First-principles data

hydrogen interstitial close to the amorphous La<sub>2</sub>O<sub>3</sub>/amorphous SiO<sub>2</sub> interface, 2.8 Å from interface 1 in a-La<sub>2</sub>O<sub>3</sub>, coordinated by 1 La and 1 O in the +1 charge state and by 4 La in the -1 charge state by HSE (remark: one site in one model; the H stays a proton, with its electrons on the stack's own atoms; this method missed its lab check) => isotropic La-139 hyperfine coupling of the atom with the most spin (charge state 0) 149.0 MHz